Computed values

The (110) surface of SrHN in I4mm (10.6 Å film) was studied in r²SCAN+SOC, where its electron affinity equals 1.0 eV. Ag₄CuNi₄ in C2/m was studied in EAM (force field), where its bulk modulus equals 110 GPa. Within GGA-PBEsol, Ag₂ZnIn₂S₅ in Cm is found to have a bulk modulus of 65 GPa. A neutral Cr-on-Cu antisite in CuCr2O4 in Fd-3m (28-atom cell) was studied in r²SCAN, where its density of states within about 0.4 eV of the Fermi level equals 0.417 states/eV per atom, its spin polarisation near the Fermi level equals 98.84 %, its net spin moment of the cell equals 25 μB and its largest spin moment on one atom equals 2.530 μB. Neutral antisite Ge on the S sublattice (site 4 of 4) in KLaGeS₄ in P2₁ (28-atom supercell, referenced to the pure elements) was studied in mBEEF (remark: doubtful: it includes the strain energy of another functional's geometry), where its defect formation energy equals 4.2 eV. Within HSE06, Cs3Ag3P2 in R-3m is found to have a calculated widest gap near the Fermi level of 2.123 eV and a calculated gap between filled and empty levels of 2.123 eV. A neutral vacant Sr site (12-fold site) in Sr₃Pd₄Sb₄ in Pmmm (33-atom supercell, referenced to the pure elements) was studied in r²SCAN, where its defect formation energy equals 3.9 eV. Ba₂AuN₂ in C2/c was studied in r²SCAN+D4, where its density of states within about 0.2 eV of the Fermi level equals 0.575 states/eV per atom. Sn substituting for Ge in La2Ir4GeAs3 in P-4m2 (1 in 4) was studied in vdW-DF-C09, where its density of states within about 0.4 eV of the Fermi level equals 0.562 states/eV per atom. Cu₁₂Al₃Sn in P6̄m2 was studied in PET-OMat-S (machine-learned potential), where its bulk modulus equals 124 GPa. The (101̄0) facet of MgCu₂ in P6₃/mmc (8.5 Å thick layer) was studied in r²SCAN, where its mean distance to the nearest neighbour equals 2.535 Å, its distance between the film's outermost nuclei equals 7.022 Å and its shortest distance between two atoms equals 2.373 Å. Within HSE06, Lu4Sn3GeO14 in R-3m is found to have a calculated band gap of 4.5 eV. Within optPBE-vdW, the (101) facet of Ba₃In₂O₄S₂ in I4/mmm (12.7 Å thick layer) is found to have an ionization energy of 4.8 eV. A neutral Mg self-interstitial in CaMg₂AsSb in P3m1 (45-site supercell) was studied in HSE06, where its calculated widest gap near the Fermi level equals 0.808 eV, its calculated gap between filled and empty levels equals 0.213 eV, its net spin moment of the cell equals 0.000 μB and its largest spin moment on one atom equals 0.000 μB. Within WC, a neutral vacant S site (site 1 of 2) in a sheet of Pt₂SSe₃ (36-atom supercell, referenced to the pure elements) (remark: doubtful: it includes the strain energy of another functional's geometry) is found to have a defect formation energy of 2.2 eV. TaFePd₁₄ in P4/mmm was studied in PBEsol+DMFT, where its largest lasting moment of a d shell in the paramagnet equals 2.809 μB and its largest instantaneous moment of a d shell equals 2.912 μB. The (010) facet of Pd₅Se in C2/m (10.8 Å thick layer) was studied in vdW-DF2 (remark: doubtful: it includes the strain energy of another functional's geometry), where its surface energy equals 0.6 J/m2. A substitutional Re impurity at the Fe site in FeGa₃ in P4₂/mnm (substitution level 1/8) was studied in r²SCAN+rVV10 (remark: doubtful), where its net spin moment of the cell equals 1 μB and its largest spin moment on one atom equals 1.519 μB. A neutral H vacancy in SrNiH6 in R-3m (32-atom cell, from the pure elements) was studied in MS0 (remark: doubtful: it includes the strain energy of another functional's geometry), where its defect formation energy equals 0.7 eV. WSTe in R3m was studied in evGW0@r²SCAN, where its calculated smallest direct gap equals 2.159 eV. Within r²SCAN, a neutral vacant Sb site (site 1 of 2) in In₅As₂Sb₃ in C2/m (30-site supercell) is found to have a mean outward shift of the defect site's first shell of neighbours of 0.187 Å and a largest shift of a host atom of 0.205 Å. Au on a lattice site in In in I4/mmm (substitution level 1/32) was studied in rMS-RPBEl, where its density of states within about 0.4 eV of the Fermi level equals 0.421 states/eV per atom. The (10-10) surface of ZrNb2CN2 in P-3m1 (10.9 Å film) was studied in HSE06 (remark: doubtful: it includes the strain energy of another functional's geometry), where its surface energy equals 2.3 J/m2. Within GGA-PBEsol, a neutral vacant O site in K₃ReC₄N₄O₂ in P1̄ (28-site supercell) is found to have a net spin moment of the cell of 2 μB. Te substituting for S in BaMgS2O8 in R-3 (1 in 8) was studied in r²SCAN, where its lattice constant a equals 4.942 Å, its lattice constant c equals 22.17 Å, its mean distance from the doped site to its 4 nearest neighbours equals 1.812 Å and its change in volume per atom equals 2.535 %. A substitutional W impurity at the Sc site in ScNbC₂ in P6₃/mmc (substitution level 1/8) was studied in optPBE-vdW, where its density of states within about 0.4 eV of the Fermi level equals 0.369 states/eV per atom. Within HISS, the (101) facet of Ti₂Co₂Cu in P4/mbm (10.5 Å thick layer) is found to have a work function of 3.7 eV. Within r²SCAN, neutral antisite Se on the S sublattice (site 1 of 3) in Zn₃Al₂S₅Se in R3 (33-site supercell) is found to have a mean outward shift of the defect site's first shell of neighbours of 0.087 Å and a largest shift of a host atom of 0.091 Å. NbMoS₃Se in Cm was studied in rVV10, where its density of states within about 0.4 eV of the Fermi level equals 0.420 states/eV per atom, its spin polarisation near the Fermi level equals 0.72 % and its largest spin moment on one atom equals 0.167 μB. Within r²SCAN, W₅RuIr₄ in P4/mmm is found to have a density of states within about 0.2 eV of the Fermi level of 0.534 states/eV per atom. The (100) surface of Al2MoO6 in P42/mnm (4.5 Å film) was studied in HSE06, where its mean distance to the nearest neighbour equals 1.752 Å, its distance between the film's outermost nuclei equals 4.390 Å and its shortest distance between two atoms equals 1.722 Å. The (001) facet of HfNb₂Mo₈ in C2/m (13.7 Å thick layer) was studied in r²SCAN, where its work function equals 3.7 eV.